Calculated properties

| Formula | System | Functional | Remark | Result |
|---|---|---|---|---|
| wurtzite GaN with 16.7% B on the cation sublattice | 0 GPa, Ga40B8N48 quasirandom supercell, single configuration, one polar domain | r2SCAN | not checked against measurements | stiffness tensor element c11 402 GPa; stiffness tensor element c12 140 GPa; stiffness tensor element c13 99 GPa; stiffness tensor element c33 399 GPa; stiffness tensor element c44 109 GPa |
| N-substituted o-HfO2 (Pca2₁, polar) with N on 9.38% of anion sites and compensating vacancies on 4.69% of O sites | zero stress, Hf32O55N6 supercell, single domain, axis 1 ∥ long axis, axis 3 ∥ P (fluorite reference) | r²SCAN+rVV10 | not checked against measurements | stiffness tensor element c11 388 GPa; stiffness tensor element c22 415 GPa; stiffness tensor element c33 442 GPa; stiffness tensor element c23 146 GPa; stiffness tensor element c13 120 GPa; stiffness tensor element c12 151 GPa |